Simulation summary

the gas-phase ligand exchange Ti(CH3)Cl3 + Si2H6 → TiH(CH3)Cl2 + SiH3SiH2Cl
functional: r2SCAN-D4//ωB97X-D3(BJ)
remark: not checked against measurements; the saddle lies below the separated products
activation enthalpy at 298 K (from separated reactants, singlet path): 111.1 kJ/mol

gas-phase ligand-exchange reaction GeH4 + Al(CH3)3 → GeH3CH3 + AlH(CH3)2
functional: CCSD(T)//ωB97X-D3(BJ)
remark: not checked against measurements; its basis overbinds saddles with such heavy atoms, so the barrier is probably too low
activation enthalpy at 298 K (from separated reactants, singlet path): 114.3 kJ/mol

gas-phase reaction AlMe2Cl + HF → AlMe2F + HCl
functional: ωB97M-V//PBE0-D3(BJ)
remark: not checked against measurements; the saddle lies below the separated products; the reactants first form a complex; the barrier from the reactants' complex may be much higher
activation enthalpy at 298 K (one step, from separated reactants): -38.4 kJ/mol
Gibbs energy of activation at 298 K and 1 bar (one step, from separated reactants): 6 kJ/mol
Gibbs energy of activation at 500 K and 1 bar (one step, from separated reactants): 36 kJ/mol
Gibbs energy of activation at 700 K and 1 bar (one step, from separated reactants): 66 kJ/mol

the gas-phase reaction MoHF4 → MoF3 + HF
functional: ωB97M-V//PBE0-D3(BJ)
remark: not checked against measurements; the products need a change of spin
activation enthalpy at 298 K (one step): 148.4 kJ/mol
Gibbs energy of activation at 298 K and 1 bar (one step): 146 kJ/mol
Gibbs energy of activation at 500 K and 1 bar (one step): 144 kJ/mol
Gibbs energy of activation at 700 K and 1 bar (one step): 143 kJ/mol

abstraction reaction WOF4 + CH3 → WOF3 + CH3F in the gas phase
functional: ωB97M-V//ωB97X-D3(BJ)
remark: this method missed its lab check on activation energies; strong spin-orbit coupling is left out
activation enthalpy at 298 K (from separated reactants, doublet path): 94.2 kJ/mol

gas-phase reaction Ni(EtCp)2 + NH3 → Ni(EtCp)(NH2) + EtCpH
functional: PBE0-D3(BJ)
remark: not checked against measurements; the saddle lies below the separated products; the barrier from the reactants' complex may be much higher
activation enthalpy at 298 K (one step, from separated reactants): 114.8 kJ/mol
activation entropy at 298 K and 1 bar (one step, from separated reactants): -149 J/(mol K)

gas-phase oxidative addition Ir(EtCp) + CH3OH → IrH(CH3O)(EtCp)
functional: PBE0-D3(BJ)//ωB97X-D3(BJ)
remark: the same calculation in ωB97M-V missed its lab check on activation energies; strong spin-orbit coupling is left out
activation enthalpy at 298 K (from separated reactants, singlet path): -72.1 kJ/mol

gas-phase protolysis Pt(acac)2 + N2H4 → Pt(NH2NH)(acac) + Hacac, Hacac: acetylacetone (enol), acac: acetylacetonate
functional: PBE0-D3(BJ)//ωB97X-D3(BJ)
remark: the same calculation in ωB97M-V missed its lab check on activation energies
activation enthalpy at 298 K (from separated reactants, singlet path): 68.8 kJ/mol